{"formula": "InGa3Te10", "sg": "Cm", "xc": "HSE06+D3", "mixing energy relative to Ga2Te5 and In2Te5 in the Cmc21 structure [meV per atom]": 3.778}
{"formula": "ordered In1.5Ga0.5Te5", "sg": "Cm", "xc": "HSE06+D3", "mixing energy relative to Ga2Te5 and In2Te5 in the Cmc21 structure [meV per atom]": 2.620}